| Compound | Symmetry | Functional | Remark | Formation enthalpy [eV/atom] |
|---|---|---|---|---|
| MnPd2Pb | Fm-3m | MACE-MPA-0 (machine-learned potential) | - | -0.2 |
| Mg2Pb3S5 | R-3m | HSE | - | -0.9 |
| PtPdSe4 | P21/c | rVV10 | - | -0.2 |
| Ti2Pt2NiCuZn2 | P-4m2 | DFT-LDA | doubtful: it includes the strain energy of another functional's geometry | -0.5 |